First-principles data

formula; space group; system; method; remark; net magnetic moment μ [Bohr magnetons per atom]
tetragonal MnFeAl; P4/nmm, no. 129; -; MVS; -; 1.76
rhombohedral ErTlSe₂; R3̄m, no. 166; (112̄0) face, film thickness 4.1 Å; DFT (r2SCAN); -; 0.75
orthorhombic EuAu₂Ge₂; Fmmm, no. 69; -; DFT-PBEsol; -; 1.36
Mn2AuC; R-3m; (11-20) surface, 8.6 Å film; BEEF-vdW; -; 1.26
hexagonal VAu₃; P6₃/mmc, no. 194; (0001) face, film thickness 9.2 Å; DFT-PBEsol; not the ground state; 0.73
monoclinic LiCrBr₄; P2/m, no. 10; -; HISS; -; 0.50
monoclinic Sn₂MnTe₄; C2/m, no. 12; (110) face, film thickness 11.7 Å; DFT-PBEsol; -; 0.50
tetragonal Fe₄Pd₃Ni; I4/mmm, no. 139; -; BEEF-vdW; -; 1.62